Calculated properties

Crystal; Case; Theory; Remark; Charge state stable throughout the band gap of amorphous InGaZnO₄ [e]
Ti on Al's site near the interface of amorphous Al2O3 on amorphous InGaZnO4; 1.3 Å into the amorphous Al2O3 from interface 1; r2SCAN meta-GGA; "one site in one model; shallow levels aren't counted"; 1
C_O point defect close to the interface of amorphous SiO₂ on amorphous InGaZnO₄; 6.4 Å into the amorphous InGaZnO4 from interface 2; r2SCAN meta-GGA; "one site in one model; shallow levels aren't counted; includes a wider rearrangement of the stack; its depth differs with its charge"; 6